First-principles data

According to rVV10, monoclinic C2 F2 O4 Xe1 (C2/m) ((100) biaxial strain, ε = -1.5%) has a maximum first-shell bond length around xenon of 2.057 angstrom and a lattice strain Δd/d0 of the (100) planes of 1.644 %.